| Compound | Symmetry | System | Method | Remark | Result | experiment |
|---|---|---|---|---|---|---|
| Ba5SrTi4O14 | Amm2, No. 38 | external pressure of 4.5 GPa | PBEsol | - | volume 13.4 Å³ per atom | - |
| SnCd3Se4 | Pmmm, No. 47 | - | r2SCAN | - | density of states within about 0.4 eV of the Fermi level 0.119 states/eV per atom; energy relative to the I4/mmm order -1.420 meV/atom | - |
| CdFe3N4 | Pc, No. 7 | - | MACE-MPA-0 (machine-learned potential) | without LO-TO splitting | highest zone-center phonon 457 cm⁻¹ | - |
| LiTaPtZn | F-43m, No. 216 | - | LAK | - | volume 14.8 Å³ per atom | - |
| ScTaO4 | Cmmm | - | PBEsol | - | formation energy -3.24 eV per atom | - |
| Cd3In2Al | Cmmm | - | r2SCAN | - | density of states within about 0.2 eV of the Fermi level 0.385 states/eV per atom | - |
| La2Pt | Pnma, No. 62 | - | BLYP | - | density of states within about 0.4 eV of the Fermi level 1.032 states/eV per atom | - |
| MgSnF6 | P312, No. 149 | - | r2SCAN | - | volume 12.4 Å³ per atom | - |
| C8H4P2 | P2_1/c, No. 14 | - | r2SCAN+D3(BJ) | doubtful: it relaxed to a cell whose proportions differ from the given one's by over 8% | formation energy 0.30 eV per atom | - |
| Rb5CuAs2 | R-3m | - | HSE06 | - | calculated smallest direct gap 1.360 eV | - |
| Cr4IrCoSi2 | P-4m2 | - | SevenNet-l3i5 (machine-learned potential) | - | bulk modulus 261 GPa | - |
| MgMnCoPt | P-42m, No. 111 | - | MACE-MPA-0 (machine-learned potential) | - | formation energy -0.26 eV per atom | - |
| AuSn2Bi | P21/m | - | PBEsol | - | density of states within about 0.2 eV of the Fermi level 0.501 states/eV per atom | - |
| Mn3Ge | P63/mmc | +0.8% uniaxial strain along [1-100] | PBEsol | - | magnetic moment 1.12 μB per atom | unstrained Mn3Ge (D0_22, I4/mmm): saturation moment per atom 0.23 μB (298 K, composition Mn3.4Ge) |
| Pb3CdSe4 | I4/mmm, No. 139 | external pressure of 2 GPa | HSE06 | - | calculated band gap 0.34 eV | - |
| Ir5CuAl4 | P4/mmm, No. 123 | under biaxial strain of -0.5% in the (001) plane | HSE06 | - | density of states within about 0.2 eV of the Fermi level 0.154 states/eV per atom | - |
| V2IrCo | R-3m | - | HSE12s | not the ground state | magnetic moment 0.89 μB per atom | - |
| AsAl3N3Sb | Cm, No. 8 | at the lattice parameters of InAl3N3Sb | HSE06 | - | calculated band gap 0.00 eV | - |
| Ac2HfN2Te2 | I4/mmm, No. 139 | - | PBEsol | - | bulk modulus 79 GPa | - |
| CrGaF6 | R-3 | - | LDA+U | - | electron effective mass 2.21 electron masses | - |
| ScB6As7 | R3, No. 146 | - | PBEsol | - | formation energy 0.07 eV per atom | - |
| In2CuVS4 | Amm2, No. 38 | - | PBEsol | - | density of states within about 0.2 eV of the Fermi level 0.301 states/eV per atom; spin polarisation near the Fermi level 37.61 %; largest spin moment on one atom 1.659 μB | - |
| BaAgAl6 | P4/mmm, No. 123 | - | PET-OMAD-S (machine-learned potential) | - | lowest optical phonon at the zone centre (negative if imaginary) 62.72 cm⁻¹ | - |
| FeGa4Al | I4/mcm, No. 140 | +1% [110] uniaxial strain | PBEsol | - | magnetic moment 0.08 μB per atom | - |
| Ir3Co4Rh | P4mm, No. 99 | external pressure of 4.5 GPa | PBEsol | - | volume 12.0 Å³ per atom | - |
| Ti2Cu2GeSiSb2 | P-4m2, No. 115 | - | HSE06 | without LO-TO splitting | highest zone-center phonon 309 cm⁻¹ | - |
| Ga3AlP3As | Pmm2, No. 25 | - | PBEsol | - | shear modulus (Hill average) 48.72 GPa; Young's modulus (Hill average) 121.8 GPa; Poisson's ratio (Hill average) 0.250; Vickers hardness (empirical estimate) 7.357 GPa; longitudinal speed of sound in a polycrystal 6.021 km/s | - |
| Ag2ZnSnS3Te | Cm | Cm order with 67% unlike pairs | PET-OMat-S (machine-learned potential) | - | formation energy -0.31 eV per atom | - |
| K2Te5 | C2/m | - | HSE06 | - | volume 38.2 Å³ per atom | - |
| In2S | C2/m | - | WC | - | density of states within about 0.2 eV of the Fermi level 0.208 states/eV per atom | - |
| wolframite-type MgWO4 | P2/c, No. 13 | +0.75% [100] uniaxial strain | mBJ | - | hole mass (harmonic mean over directions) 2.938 m_e | - |
| Ir3PtCu | R3m, No. 160 | external pressure of 2.5 GPa | r2SCAN | - | lattice constant a 2.719 Å; lattice constant c 32.67 Å; density 19.89 g/cm³; mean distance to the nearest neighbour 2.645 Å; mean distance from the Ir site to its 12 nearest neighbours 2.702 Å | - |